Simulation summary

With r²SCAN, we obtain for strontium indium sulfide (Cmcm) a distance to the next valence band of 0.00 eV.

Calculations on the rubidium sodium bismuth fluoride RbNa2BiF6 (R3) with r²SCAN yield a distance to the next valence band of 1.23 eV.

With r2SCAN+rVV10, we obtain for HgCd2SeS2 (Cmc2_1) a distance to the next valence band of 0.00 eV.

Calculations on KAsBr3 (C2/m) with r2SCAN+rVV10 yield a distance to the next valence band of 0.61 eV.

With r2SCAN+rVV10, we obtain for ordered Sn0.5Ge0.5Te (R3m) a distance to the next valence band of 1.25 eV.

Calculations on AgCuCdSiSe4 (I-4) with r²SCAN yield a distance to the next valence band of 0.00 eV.

With r2SCAN+rVV10, we obtain for RbMg4As2P (P4/mmm) a distance to the next valence band of 0.10 eV.

With r²SCAN, we obtain for YCrO4F (C2/m) a distance to the next valence band of 0.16 eV.

With r2SCAN+rVV10, we obtain for C2H2KN9 (P2_1/c) a distance to the next valence band of 0.00 eV.

With r2SCAN+rVV10, we obtain for Fr3AuS2 (R-3c) a distance to the next valence band of 0.00 eV.

Calculations on SeF (P1) with r2SCAN+rVV10 yield a distance to the next valence band of 0.41 eV.

Calculations on C26H20N6O12 (P-1) with r2SCAN+rVV10 yield a distance to the next valence band of 0.03 eV.

With r²SCAN, we obtain for Sr7H12Cl2 (P-6) a distance to the next valence band of 0.00 eV.

Calculations on Mo3Se2S4 (P-6m2) with r2SCAN+rVV10 yield a distance to the next valence band of 0.10 eV.

Calculations on α-Na2S2 (P-62m) with r²SCAN yield a distance to the next valence band of 0.00 eV.

With r²SCAN, we obtain for the bismuth ruthenium sulfide BiRuS (P2_1/c) a distance to the next valence band of 0.11 eV.